Calculated properties

the (110) Y4HfN5 surface (space group I4/m) (21.3-Å-thick slab) was studied in DFT-r2SCAN, where its calculated bandgap energy equals 0.00 eV.
Ba2SiSe4 (space group P2_1/m) was studied in DFT-HSE06, where its calculated maximum gap around the Fermi energy equals 3.271 eV and its calculated gap between the highest occupied and lowest unoccupied levels equals 3.271 eV.
Within r2SCAN+rVV10, Ag2CuAsS4 (space group I-4) is found to have a calculated maximum gap around the Fermi energy of 0.601 eV and a calculated gap between the highest occupied and lowest unoccupied levels of 0.601 eV.
A neutral N vacancy (next to 3 Hf and 3 Ti) in Hf2Ti2N3 (space group P-1) (35-atom cell, from the pure elements) was studied in r2SCAN+SOC (remark: doubtful: it includes the strain energy of another functional's geometry), where its ΔE_f equals 3.93 eV.